Computed values

At the r2SCAN with the gap of HSE06, with independent particles level, LiBeAs in P4/nmm shows a largest principal refractive index at 1550 nm of 2.98. At the r2SCAN with the gap of G₀W₀@r2SCAN, with independent particles level, ordered ZnTe0.125Se0.875 in F-43m (gap: G0W0, wavelength: 1550, height: 310) shows a largest principal refractive index at 1550 nm of 2.48. At the r2SCAN with the gap of HSE06, with independent particles level, Hg2Cd2ZnTe5 in C2 shows a largest principal refractive index at 1550 nm of 3.13. According to r2SCAN with the gap of HSE06, with independent particles, Au8GeS6 in Pna21 has a largest principal refractive index at 1550 nm of 3.08.